Calculated properties

Al₃Sr₃Ge₂SbO₁₄ (#150), Na_Sr, 1 in 6 by HSE06 hybrid DFT → total spin magnetic moment of the cell 1 μB
ordered Cd₀.₄Zn₀.₆S₀.₂Se₀.₈ (#160), neutral V_Zn (site 1 of 3), 30-atom cell, from the pure elements by DFT (PBEsol) (remark: doubtful) → energy of formation 3.22 eV
TeSe₂, S_Se in a sheet, 1 in 24 by r2SCAN meta-GGA → a-axis length 3.949 Å, separation of the outermost nuclei along the surface normal 3.327 Å, average nearest-neighbor distance at the 3-coordinate dopant site 2.694 Å, relative variation of the area per atom -0.292 %
Mo₈CP₃ (#89) by AM05 → density of electronic states g(E) within roughly 0.4 eV on either side of the Fermi level 0.705 states/eV per atom
Nb₄BSi(1 0 1) slab (#124), 7.6 Å film by r2SCAN meta-GGA → avg. NN distance rNN 2.353 Å, z_max − z_min of the slab's atomic positions 6.130 Å, shortest interatomic distance 1.928 Å
Ti₃CS (#63), neutral V_C, 30-atom cell, from the pure elements by HSE06 hybrid DFT (remark: doubtful: it includes the strain energy of another functional's geometry) → energy of formation 2.50 eV
ordered Mg₀.₄Cd₀.₆S₀.₆Te₀.₄ (#160) by DFT (PBEsol) → E_f -0.73 eV/atom
InGaS2 (P21/m), (010) surface, 11.0 Å film by HISS → valence band maximum below the vacuum level 5.34 eV
PdRa₂O₃(0 0 1) slab (#71), 20.2 Å film by rMS-RPBEl → valence band maximum below the vacuum level 1.77 eV
Sc3Zr (C2/m) by r2SCAN meta-GGA → density of electronic states g(E) within roughly 0.4 eV on either side of the Fermi level 1.498 states/eV per atom
zinc-blende Sn₀.₅Ge₀.₅ by DFT (PBEsol) → average volume per atom 28.5 Å³/atom
Ga₂Cu₂LaMg (#12), neutral La_Cu, 24-atom cell by DFT (PBEsol) (remark: doubtful: it relaxed to a cell whose proportions differ from the given one's by over 8%) → density of electronic states g(E) within roughly 0.4 eV on either side of the Fermi level 0.490 states/eV per atom
SnGaIr₂Sr (#129), neutral Cᵢ, 30-atom cell by BEEF-vdW → density of electronic states g(E) within roughly 0.4 eV on either side of the Fermi level 0.466 states/eV per atom
PtSc₆Se₅ (#12), neutral V_Se (site 1 of 3), 36-atom cell, from the pure elements by HSE06 hybrid DFT (remark: doubtful: it includes the strain energy of another functional's geometry) → energy of formation 4.42 eV
WVS3Se (P3m1) by r2SCAN+D3(BJ) → density of electronic states g(E) within roughly 0.4 eV on either side of the Fermi level 0.180 states/eV per atom, spin polarization near the Fermi level -47.95 %, largest atomic spin magnetic moment 0.973 μB
ordered ZnAl₀.₅In₀.₅NO (#7) by DFT-LDA → calculated band gap 1.08 eV
Al₄Cu₃Co(1 1 0) slab (#123), 4.1 Å film by DFT (PBEsol) → workfunction 4.68 eV
Y3IrPd2Al3 (P31m), Au substituting for Pd, 1 in 6 by DFT (PBEsol) → substitution energy E_sub 0.12 eV
AuAgPd₂Sb₈ (#139) by r2SCAN meta-GGA → average volume per atom 25.3 Å³/atom
Bi₂Te₂Se (#8) by GFN1-xTB (tight binding) → average volume per atom 28.7 Å³/atom
CuNaC₂(1 1 0) slab (#123), 15.8 Å film by HSE06 hybrid DFT → calculated band gap 2.39 eV
Cu₂MoTi₃ (#123) by HSE06 hybrid DFT → density of electronic states g(E) within roughly 0.2 eV on either side of the Fermi level 0.814 states/eV per atom
CsLi3Nb4S12 (Im-3) by PBE0 → calculated band gap 0.87 eV
CaO₃(0 1 0) slab (#41), 9.1 Å film by r2SCAN meta-GGA → surface formation energy 0.68 J/m^2
LaYAsSb (R3m), neutral Sb-on-As antisite, 28-atom cell, from the pure elements by DFT (PBEsol) → energy of formation 0.72 eV
ordered MoS₀.₂₅Se₀.₂₅Te₁.₅ (#8), neutral V_Te (site 5 of 6), 24-atom cell, from the pure elements by r2SCAN+rVV10 → energy of formation 2.72 eV
ordered Hg₀.₂₅Zn₀.₇₅S₀.₂₅Te₀.₇₅(0 1 0) slab (#38), 12.7 Å film by HSE06 hybrid DFT → calculated direct band gap 0.985 eV
ordered Mg₃Si₁.₅Ge₀.₅ (#38) by DFT-LDA → density of electronic states g(E) within roughly 0.4 eV on either side of the Fermi level 0.284 states/eV per atom
Fe₈Ir (#139) by r2SCAN meta-GGA (remark: doubtful: it relaxed to a cell whose proportions differ from the given one's by over 8%) → average volume per atom 12.5 Å³/atom
Ca2Zn3Ge (Pmc21), (110) surface, 11.4 Å film by DFT (PBEsol) → workfunction 4.35 eV
ordered In₀.₆Al₀.₂Ga₀.₂P (#20) by DFT-LDA → electron band mass 0.08 m_e
TaHfS₂Se₂ (#156), neutral S_Se (next to 3 Hf), 24-atom cell by rVV10 → density of electronic states g(E) within roughly 0.4 eV on either side of the Fermi level 0.372 states/eV per atom